formula  symmetry  system  theory  remark  result
α-cristobalite SiO2(101) with 4.9 single silanols per nm²  -  C atom (in a molecule with no bond to the surface; bonded to 3 H and Hf) of intact adsorbed Hf(MeCp)2Me(OMe), coverage 0.61 per nm²  HSE06 ΔSCF on r2SCAN+rVV10 geometries  not checked against measurements  core-level C 1s binding-energy shift (relative to C bonded to 3 H and Hf in gaseous Hf(MeCp)2Me(OMe)) 0.30 eV
diamond cubic Si  Fd-3m, cubic  H–C complex (H_i–C_i), charge -1, atom: C with 1 H at 1.10 Å and 3 Si at 1.88 to 1.89 Å, part of the defect  r2SCAN ΔSCF  such values missed their lab check; one k-point can split like atoms by about 0.3 eV  C 1s XPS chemical shift vs. C on the Si site (q = 0) -1.47 eV; initial-state term of ΔE_B(C 1s) (reference: C on the Si site, defect charge 0) -1.91 eV; core-hole screening contribution to the C 1s binding-energy shift with respect to substitutional C_Si with charge 0 0.44 eV
Ru(0001) with one hcp-bound O atom per four top-layer Ru atoms (2×2 periodicity)  -  C atom (in CH3; bonded to 3 H, and to 3 Ru of the surface) of reacted AlHMe2 (split into CH4Al (on O and Ru) and CH3 (on Ru)), coverage 0.99 × 10¹⁴ cm⁻²  PBEsol ΔSCF on r2SCAN+rVV10 geometries  not checked against measurements; other products may be lower  core-level C 1s binding-energy shift (relative to C bonded to 3 H and Al in gaseous AlHMe2, after adding the adsorbate-free surface's work function) -0.41 eV
aminated monoclinic HfO2(001), with 3.8 bridging NH2 and 3.8 bridging OH per nm²  -  C atom (bonded to 3 H and C) of intact adsorbed EtSH, coverage 0.95 per nm²  r2SCAN ΔSCF on r2SCAN+rVV10 geometries  not checked against measurements; the surface is metastable, as it has a lower form  binding-energy shift of the C 1s photoelectron peak relative to C attached to 3 H and one C in gaseous ethanethiol -0.68 eV; initial-state part of the C 1s shift (relative to C bonded to 3 H and C in gaseous EtSH) 0.47 eV; final-state (screening) part of the C 1s shift (relative to C bonded to 3 H and C in gaseous EtSH) -1.15 eV
Ir(111)-(2×2) with 0.25 ML of O in fcc sites  -  C atom (in C4H10AlO; bonded to 3 H and Al) of reacted AlMe2(OiPr) (split into C4H10AlO (on Ir and O) and CH3 (on O)), coverage 0.98 × 10¹⁴ cm⁻²  PBEsol ΔSCF on r2SCAN+rVV10 geometries  not checked against measurements; other products may be lower  C 1s binding energy shift relative to C bonded to 3 H and Al in gas-phase dimethylaluminum isopropoxide, after adding the work function of the adsorbate-free surface -0.79 eV
sapphire (Al2O3)  -  C substitutional on Al (C_Al), charge -1, atom: C with 3 O at 1.50 Å and 1 Al at 2.10 Å, part of the defect  PBEsol ΔSCF on r2SCAN geometries  such values missed their lab check; less sure, as charge may have moved towards the hole  C 1s XPS chemical shift vs. C on the Al site (q = +1) -4.20 eV
β-Si3N4(0001) with 6.0 NH2 and 6.0 NH per nm²  -  C atom (in C3H9AlNO; bonded to 3 H and C; one of 2 alike) of the adsorbed product of the step N-AlMe(OiPr)* + NH3 → N-Al(NH2)(OiPr)* + CH4 (earlier: AlMe2(OiPr) monomer binds at N-H and loses Me as CH4), coverage 0.67 per nm²  PBEsol ΔSCF on r2SCAN+rVV10 geometries  not checked against measurements; the product may have lower forms  C 1s binding energy minus that of C bonded to 3 H and one C in gaseous AlMe2(OiPr) -1.55 eV
SiO2 on the polar faces of 4H-SiC (model 4)  -  C atom (bonded to 1 H at 1.09 Å and 3 C at 1.63 to 1.65 Å; 1.5 Å from the defect's centre; 0.9 Å into the 4H-SiC from the interface at the Si face (0001) of 4H-SiC) at a regular C-C bond with added H (charge +1; 0.2 Å into the 4H-SiC from the interface at the Si face (0001) of 4H-SiC) in a stack  r2SCAN ΔSCF on HSE06 geometries  atoms' shifts narrowly missed their lab check; one small model of the interface; the passivant doesn't stay bonded at the defect  C 1s binding energy shift with respect to the same atom without the defect 0.53 eV
bare W(110) slab  -  C atom (in CH3; bonded to 3 H, and to 3 W of the surface; one of 2 alike) of reacted GaMe3 (split into CH3Ga (on W) and 2 × CH3 (on W)), coverage 0.88 × 10¹⁴ cm⁻²  PBEsol ΔSCF on r2SCAN+rVV10 geometries  not checked against measurements; other products may be lower  C 1s XPS chemical shift vs. gas-phase Ga(CH3)3 (C bonded to 3 H and Ga) after adding the surface's pre-adsorption work function -0.27 eV
clean TiN(100)  -  C atom (bonded to 2 H, O and C) of intact adsorbed SiMe3(OEt), coverage 0.86 × 10¹⁴ cm⁻²  RPBE ΔSCF on r2SCAN+rVV10 geometries  not checked against measurements; the hole is probably overscreened in this small cell  core-level C 1s binding-energy shift (relative to C bonded to 2 H, O and C in gaseous SiMe3(OEt), after adding the adsorbate-free surface's work function) -1.46 eV
bare RuAl(110)  -  C atom (bonded to 3 C and Ru; one of 3 alike) of intact adsorbed (2,4-dimethylpentadienyl)(ethylcyclopentadienyl)ruthenium, coverage 1.00 per nm²  RPBE ΔSCF on r2SCAN+rVV10 geometries  not checked against measurements; partly dissociated, with a bond stretched by over 18%  core-level C 1s binding-energy shift (relative to C bonded to 3 C and Ru in gaseous Ru(EtCp)(dmpd), 1.43, 1.43, 1.50 and 2.15 Å from its heavy neighbours, after adding the adsorbate-free surface's work function) -1.14 eV
4H-SiC  P63mc  P on C's site next to interstitial H, 4H polytype, charge 0, on the C site with 4 Si at 1.89 Å, atom: C with 4 Si at 1.86 to 1.89 Å, 2.3 Å from the defect  HSE06 ΔSCF on r2SCAN geometries  such values missed their lab check  carbon 1s core-electron binding energy minus its value at the same site in the defect-free lattice -0.37 eV; C 1s XPS chemical shift vs. the mean of all carbon sites in the defect-free crystal -0.34 eV
C  Fd-3m  Ti on C's site, charge 0, atom: C with 3 C at 1.53 Å and 1 Ti at 2.06 Å, 2.1 Å from the defect  r2SCAN ΔSCF  such values missed their lab check  ΔBE(C 1s) vs. defect-free bulk -2.02 eV; initial-state component of the carbon 1s XPS chemical shift, referenced to the defect-free host -1.80 eV; final-state relaxation contribution to the C 1s BE shift from the perfect-lattice value -0.22 eV
bare CoSi2(111), ending in a Si-Co-Si trilayer  -  C atom (in C4H10AlO; bonded to 3 H and C; one of 2 alike) of reacted AlMe2(OiPr) (split into C4H10AlO (on Co and Si) and CH3 (on Si)), coverage 0.91 per nm²  RPBE ΔSCF on r2SCAN+rVV10 geometries  not checked against measurements; other products may be lower; the hole is probably overscreened in this small cell  core-level C 1s binding-energy shift (relative to C bonded to 3 H and C in gaseous AlMe2(OiPr), after adding the adsorbate-free surface's work function) 0.05 eV
hydroxylated monoclinic ZrO2(-111), with 4.5 bridging OH per nm²  -  C atom (in C6H4N3; bonded to H and 2 C; one of 4 alike) of reacted benzotriazole (split into C6H4N3 (on Zr) and H (on O)), coverage 0.75 per nm²  r2SCAN ΔSCF on r2SCAN+rVV10 geometries  not checked against measurements; other products may be lower  core-level C 1s binding-energy shift (relative to C bonded to H and 2 C in gaseous benzotriazole, 1.38 and 1.41 Å from its heavy neighbours) -0.85 eV; initial-state part of the C 1s shift (relative to C bonded to H and 2 C in gaseous benzotriazole, 1.38 and 1.41 Å from its heavy neighbours) 0.18 eV; final-state (screening) part of the C 1s shift (relative to C bonded to H and 2 C in gaseous benzotriazole, 1.38 and 1.41 Å from its heavy neighbours) -1.03 eV
bare GaAs(110)  -  C atom (in C2H6N; bonded to 3 H and N; one of 2 alike) of the adsorbed product of the step SiMe3(NMe2) → SiMe3* + NMe2*, coverage 0.74 per nm²  r2SCAN ΔSCF on r2SCAN+rVV10 geometries  not checked against measurements; the product may have lower forms  C 1s binding energy shift vs. C bound to 3 H and N in gas-phase DMATMS -1.43 eV; initial-state contribution to the C 1s core-level shift relative to C bonded to 3 H and N in gas-phase SiMe3(NMe2) 0.26 eV; C 1s final-state shift relative to C bonded to 3 H and N in gas-phase DMATMS -1.69 eV
clean (010) face of orthorhombic NiSi (Pnma, shortest axis b)  -  C atom (bonded to 2 C and F; one of 2 alike) of intact adsorbed hexafluorobutadiene, coverage 0.89 × 10¹⁴ cm⁻²  RPBE ΔSCF on r2SCAN+rVV10 geometries  not checked against measurements; the thin slab distorts; the surface is metastable, as it has a lower form; at best metastable, as a reacted form is lower  core-level C 1s binding-energy shift (relative to C bonded to 2 C and F in gaseous C4F6, after adding the adsorbate-free surface's work function) -2.96 eV
bare Mo(110) slab  -  C atom (in C8H10O2Ru; bonded to O and Ru, and to 3 Mo of the surface; one of 2 alike) of reacted tricarbonyl(2,3-dimethylbutadiene)ruthenium (split into C8H10O2Ru (on Mo) and CO (on Mo)), coverage 0.89 × 10¹⁴ cm⁻²  r2SCAN ΔSCF on r2SCAN+rVV10 geometries  not checked against measurements; other products may be lower  C 1s core-level shift (work function of the adsorbate-free surface added) with respect to C bound to O and Ru in gaseous Ru(dmbd)(CO)3 -3.88 eV; initial-state part of the C 1s shift (relative to C bonded to O and Ru in gaseous Ru(dmbd)(CO)3, after adding the adsorbate-free surface's work function) -0.37 eV; final-state (screening) part of the C 1s shift (relative to C bonded to O and Ru in gaseous Ru(dmbd)(CO)3, after adding the adsorbate-free surface's work function) -3.51 eV
H-terminated Ge(100)-(2×1) (one H per dimer atom)  -  C atom (in C6H18HfN3; bonded to 3 H and N; one of 6 alike) of the adsorbed product of the step Ge-H* + Hf(NMe2)4 → Ge-Hf(NMe2)3* + HNMe2, coverage 0.78 × 10¹⁴ cm⁻²  HSE06 ΔSCF on r2SCAN+rVV10 geometries  not checked against measurements; the product may have lower forms  C 1s binding energy shift relative to C bonded to 3 H and one N in gas-phase TDMAH -0.12 eV
bare Co(0001)  -  C atom (bonded to 3 H and C) of intact adsorbed MeCHO, coverage 1.19 per nm²  RPBE ΔSCF on r2SCAN+rVV10 geometries  not checked against measurements  core-level C 1s binding-energy shift (relative to C bonded to 3 H and C in gaseous MeCHO, after adding the adsorbate-free surface's work function) -2.07 eV
bare Rh(111) slab  -  C atom (bonded to H and 2 O) of intact adsorbed HCOOH, coverage 1.01 × 10¹⁴ cm⁻²  PBEsol ΔSCF on r2SCAN+rVV10 geometries  not checked against measurements; at best metastable, as a reacted form is lower  E_B(C 1s) + φ(adsorbate-free surface) − E_B(C 1s of gaseous HCOOH, site bonded to H and 2 O) -2.95 eV